First-principles data

- amorphous SiO2 with 4.1 OH per nm², reaction Co(CO)3(NO) → Co(CO)2(NO)* + CO, 1.45 nm² cell, gas at 10 Pa: transition-state theory on rev-vdW-DF2//r2SCAN+rVV10 (remark: this method missed its lab check on sticking probabilities; one patch of a glass that a learned potential made; the slab has a lower form) Arrhenius E_a of the reaction from the adsorbed state at 250 °C 1.47 eV, base-10 logarithm of the unimolecular rate constant from the adsorbed state in s⁻¹ at 250 °C 0.2, base-10 logarithm of the reverse rate coefficient in s⁻¹ at 250 °C 10.5, log10 of the reaction probability at 250 °C -12.9
- amorphous HfO₂ with 6.7 OH/nm², reaction O-[C4H12NSi]* + Hf(NEtMe)4 → O-Hf(NEtMe)3* + [C4H12NSi]NEtMe (Hf(NEtMe)4 = tetrakis(ethylmethylamido)hafnium) at a full inhibitor layer of bis(dimethylamino)dimethylsilane (bound by SiMe2(NMe2)2 + H* → SiC4H12N* + C2H7N; 1.7 per nm²), 1.19 nm² supercell, gas pressure 10 Pa: transition-state theory on optB88-vdW//r2SCAN+rVV10 (remark: not checked against measurements; a higher saddle may lie on the way; from a constrained structure, not a true saddle; one patch of a glass that a learned potential made; other bonds change too; the true top may be higher; with estimated vibrations) log10 of the net turnover frequency in s⁻¹ at 150 °C, neglecting competing reactions -13.4, log10 of the net turnover frequency in s⁻¹ at 250 °C, neglecting competing reactions -11.9, log10 of the net turnover frequency in s⁻¹ at 350 °C, neglecting competing reactions -10.9
- clean Ru(0001) surface, reaction C3H4F3S* → C3H3F3 + SH* at a full inhibitor layer of CF3C2H4SH (bound by CF3C2H4SH → C3H4SF3* + ½ H2; 5.7 per nm²), 1.57 nm² surface unit cell: transition-state theory on r2SCAN+rVV10 (remark: this method missed its lab check on layers' densities and losses; the loss may only thin the layer; with estimated vibrations) log10 of the net turnover frequency in s⁻¹ at 150 °C, neglecting competing reactions -9.9, log10 of the net turnover frequency in s⁻¹ at 250 °C, neglecting competing reactions -5.5, log10 of the net turnover frequency in s⁻¹ at 350 °C, neglecting competing reactions -2.5, log10 of the net turnover frequency in s⁻¹ at 450 °C, neglecting competing reactions -0.3
- bare W(110), reaction [C5H8N]* + Hf(NMe2)4 → NMe2* + [C5H8N]Hf(NMe2)3* (Hf(NMe2)4 = tetrakis(dimethylamido)hafnium) at a full inhibitor layer of pentanenitrile (bound by BuCN → C5H8N* + ½ H2; 2.7 per nm²), 1.48 nm² cell, gas at 10 Pa: transition-state theory on rev-vdW-DF2//r2SCAN+rVV10 (remark: not checked against measurements; the top may be a constrained point on the way into the layer; with estimated vibrations) base-10 logarithm of the unimolecular rate constant from the adsorbed state in s⁻¹ at 250 °C -5.9
- Ge(100) (2×1) reconstructed surface with every dimer atom capped by one H, SiCl4 adsorbed, 1.28 nm² surface unit cell: r2SCAN+rVV10 d(Si_ads–H_surf), shortest 3.06 Å
- a-Al₂O₃ (F coverage: 7.2 nm⁻²), reaction Hf(MeCp)2Me(OMe) → Hf(MeCp)2(OMe)* + Me* (Hf(MeCp)2Me(OMe) = methoxo(methyl)bis(methylcyclopentadienyl)hafnium), 2.22 nm² supercell, gas pressure 10 Pa: transition-state theory on r2SCAN+rVV10 (remark: this method missed its lab check on sticking probabilities; a lower path may exist; a structure isn't fully relaxed; one patch of a glass that a learned potential made; the product can fall back, so it assumes a further step that takes 1 s; the slab has a lower form; with estimated vibrations) log10 of the net turnover frequency in s⁻¹ at 150 °C, neglecting competing reactions -9.8, log10 of the net turnover frequency in s⁻¹ at 250 °C, neglecting competing reactions -7.9, log10 of the net turnover frequency in s⁻¹ at 350 °C, neglecting competing reactions -6.9, log10 of the net turnover frequency in s⁻¹ at 450 °C, neglecting competing reactions -7.9
- clean Mo(110) surface, reaction MoCl5 → MoCl4* + Cl* at a full inhibitor layer of phenylphosphonic acid (bound by PhPO3H2 → PC6H6O3* + ½ H2; 2.0 per nm²), 1.54 nm² surface unit cell: optB88-vdW//r2SCAN+rVV10 (remark: not checked against measurements; from a constrained structure, not a true saddle; the inhibitors move aside, over an unknown barrier) apparent activation energy relative to the separated reactants -1.40 eV
- bare TiN(100), reaction Mo(cht)(CO)3 → C10H7MoO3* + H* (by C-H scission, on the surface's metal atoms; Mo(cht)(CO)3 = tricarbonyl(cycloheptatriene)molybdenum) at a full inhibitor layer of pyridine (bound by pyridine → C5H4N* + ½ H2; 4.5 per nm²), 1.78 nm² cell: r2SCAN+rVV10 (remark: not checked against measurements; other bonds change too) ΔE, separated reactants → adsorbed products 1.02 eV